Calculated properties

Crystal, Symmetry, System, Method, Remark, Result
zinc-blende GaAs, F-43m, "B on Ga's site next to interstitial H, charge +1, Cs symmetry, local vibrational mode: the 3rd highest of 6", DFT (r2SCAN), the structure may be metastable in r2SCAN, "harmonic vibrational frequency 522 cm-1; harmonic mode frequency ω (64-site supercell, Brillouin zone sampled at one point) 512 cm-1; harmonic vibrational frequency with the defect's ¹¹B replaced by ¹⁰B 546 cm-1"
OH on Se's site in free-standing monolayer WSe2 (2H) under 2% biaxial compression, -, -, dielectric-dependent range-separated hybrid r2SCAN, such values missed their lab check, trap level E_t − E_v (+1/0) 1.65 eV; trap depth E_c − E_t (+1/0) 1.02 eV; ε(+1/0) − E_vac -4.05 eV; trap level E_t − E_v (0/−1) 2.19 eV; trap depth E_c − E_t (0/−1) 0.48 eV; ε(0/-1) − E_vac -3.51 eV
the reaction CH2CCH* → CHCCH* + H* on N/Ti-terminated TiN(100), -, -, harmonic transition-state theory on r2SCAN+rVV10//rev-vdW-DF2, the same calculation in rev-vdW-DF2 missed its lab check on barriers, log10 of the forward rate constant in s⁻¹ at 200 °C -6.1; log10 of the forward rate constant in s⁻¹ at 300 °C -2.8; log10 of the forward rate constant in s⁻¹ at 400 °C -0.5; base-10 logarithm of the per-site reverse rate constant in s⁻¹ at 300 °C and unit coverages 6.1
cubic ordered Ga₀.₇₅Al₀.₂₅P, "P-43m, #215", "Ta interstitial defect (Taᵢ), alloy with an ordered atomic arrangement", r2SCAN with HSE06 band edges, "a lower state may be missing; spin-orbit coupling matters here, and is left out; less sure for a partly filled d or f shell", trap level E_t − E_v (+2/+1) 0.99 eV; trap depth E_c − E_t (+2/+1) 1.29 eV; trap level E_t − E_v (+1/0) 1.46 eV; trap depth E_c − E_t (+1/0) 0.83 eV; trap level E_t − E_v (0/−1) 1.99 eV; trap depth E_c − E_t (0/−1) 0.30 eV
"bare θ-TaN(0001), ending in Ta", -, "C atom (in C6MoO6; bonded to O and Mo, and to 3 Ta of the surface; one of 4 alike) of reacted Mo(CO)6 (split into C5MoO5 (on Ta) and CO (on Ta)), 1.12 nm⁻² coverage", RPBE ΔSCF on r2SCAN+rVV10 geometries, "its lab check passed, but had no case like this; the surface is metastable, as it has a lower form; other products may be lower", "C 1s binding energy (referenced to the Fermi level, calibrated to one measured line) 284.47 eV"
reaction Al(C2H5)(Cp)* → Al(C2H5)* + (Cp)* on Al/Sc-terminated Al3Sc(111), -, -, harmonic transition-state theory on optB88-vdW//rev-vdW-DF2, the same calculation in rev-vdW-DF2 missed its lab check on barriers, log10 of the forward rate constant in s⁻¹ at 200 °C 10.4; log10 of the forward rate constant in s⁻¹ at 300 °C 10.8; log10 of the forward rate constant in s⁻¹ at 400 °C 11.0; base-10 logarithm of the per-site reverse rate constant in s⁻¹ at 300 °C and unit coverages 3.7
S diffusion along the Ir(111)/N-terminated TiN(111) coincidence interface, -, "16:13 surface unit cells, twist angle 13.9°, in-plane strain in TiN of 0.8% and 0.8%", DFT (r2SCAN), this method missed its lab check; an idealized interface, diffusion barrier of the S_IrV_Ir pair along [-101] 2.21 eV; diffusion barrier of the S_IrV_Ir pair along [1-21] 2.21 eV; S interstitial(cy) migration barrier along [-101] 1.36 eV; S interstitial(cy) migration barrier along [1-21] 1.36 eV
interstitial O near the interface of SiO2 on Si(110), -, "5.7 Å into the amorphous SiO2 from interface 2, bonded to 1 H + 1 O at charge 0, bonded to 1 H + 1 Si at charge -2, Fermi level at the VBM of Si, against O2 molecules", HISS, one site in one model; not converged with the cell's size; not checked against measurements, defect formation energy in charge state -2 3.23 eV
amorphous InGaZnO_x (In/Ga/Zn molar ratio 1/4/1), -, "O atom (neighbours Ga at 1.81 Å (which has 5 O), Ga at 1.89 Å (5 O), Ga at 1.95 Å (5 O)), no defects, quench #8, broadening = 1 eV, energy calibrated to expt. ZnO peak", LAK with a full core hole on r2SCAN geometries, such values missed their lab check; a learned potential made the glass, oxygen K-edge XAS onset (0.25 Mb cross-section threshold) 532.59 eV; center of mass of the O K-edge XAS spectrum between 528 and 548 eV 539.33 eV; O K-edge XAS peak position (1st of 3 peaks) 534.1 eV; energy of the 2nd of 3 maxima in the oxygen K-edge X-ray absorption spectrum 538.4 eV; photon energy at the 3rd of 3 O K-edge absorption maxima 540.8 eV
anatase (TiO₂), -, "substitutional vanadium on the Ti site, charge 0, spin 1/2, about Cs symmetry, nucleus: O with 1 V at 1.87 Å and 2 Ti at 1.97 to 1.98 Å, 1.87 Å from the atom with the most spin", hybrid DFT (HSE06), -, Fermi contact hyperfine coupling a_iso of ¹⁷O 3.80 MHz; ¹⁷O anisotropic HFCC A_aniso (A∥ = A_iso + 2A_aniso) -3.94 MHz; oxygen-17 quadrupole coupling constant (QCC) 0.95 MHz; nuclear quadrupole coupling asymmetry η 0.09; site spin magnetisation (Voronoi-cell integration) -0.005 electrons; PAW-sphere s spin population of the atom -0.001 electrons
gas-phase oxygen transfer Rh(hfac)(CO)2 + N2O → RhO(hfac)(CO)2 + N2, -, hfac: hexafluoroacetylacetonate, transition-state theory with Eckart tunneling on ωB97M-V//ωB97X-D3(BJ), "this method missed its lab check on rates; needs a change of spin, so may be far slower; a path in another spin may be far faster; a far lower saddle may exist", base-10 logarithm of the probability of reaction per collision on the triplet surface at 100 °C in the high-pressure limit -34.0; base-10 logarithm of the probability of reaction per collision on the triplet surface at 200 °C in the high-pressure limit -27.6; base-10 logarithm of the probability of reaction per collision on the triplet surface at 300 °C in the high-pressure limit -23.4; base-10 logarithm of the probability of reaction per collision on the triplet surface at 400 °C in the high-pressure limit -20.4
third activated complex of the reaction in which H₃PO₄ splits the silicon–oxygen bond of SiF₃-OSi(OH)₃ (a cluster mimicking SiO₂) in aqueous solution, -, "no further explicit waters, etchant at 1 mol/L, associative path; at this point: Si-O breaks", ωB97M-V/SMD//B3LYP-D4, -, Wiberg bond index of the Si–O bond to the leaving group 0.23; intrinsic atomic orbital (IAO) charge on the Si center 2.10 e; leaving-oxygen IAO charge -0.85 e
amorphous InGaZnO_x (In/Ga/Zn molar ratio 3/1/2), -, "O atom (bonded to 4 In; 2.63 Å from the defect) at an O vacancy (charge 0; the missing O was bonded to 3 In and 1 Ga; nearest metals In at 1.9 Å, In at 2.1 Å, In at 2.3 Å, Ga at 2.9 Å and Zn at 3.3 Å)", DFT (r2SCAN), such values missed their lab check; a learned potential made the glass, ¹⁷O quadrupolar coupling constant C_Q 4.74 MHz; asymmetry parameter of the nuclear quadrupole interaction 0.33
monoclinic ZrO2, P21/c, "Ta on Zr's site next to a vacancy of O, charge 0, spin 1/2, on the O site with 4 Zr at a mean 2.21 Å, about C1 symmetry, nucleus: Zr with 6 O at 2.04 to 2.31 Å, 3.32 Å from the atom with the most spin", r2SCAN on HSE06 geometries, hardly checked against measurements for such a metal; the isotropic part lacks core polarization; in a test radical the isotropic part was over 25% off the all-electron value, ⁹¹Zr anisotropic hyperfine coupling constant b (A∥ = a + 2b) 2.29 MHz
corundum (Al₂O₃), -, "Mg-N pair (MgAl–NO), charge +1, spin 1/2, about C1 symmetry, nucleus: Al with 5 O at 1.85 to 1.97 Å and 1 N at 1.93 Å, 1.93 Å from the atom with the most spin", r2SCAN on HSE06 geometries, the isotropic part lacks core polarization, isotropic hyperfine parameter a for ²⁷Al -24.5 MHz; b(²⁷Al) = (A_∥ − A_iso)/2 0.78 MHz
a-HfOF₂, -, "reaction Hf* + 4 F* + 2 Zn(C2H5)2(g) → Hf vacancy + HfF2(C2H5)2(g) + 2 ZnF(C2H5)(g) at a top Hf atom (originally bonded to 6 F), cell area 1.39 nm²", ωB97M-V//r2SCAN+rVV10, r2SCAN+rVV10 missed its lab check on which materials etch; one site of one small amorphous model, overall reaction energy per removed atom 5.28 eV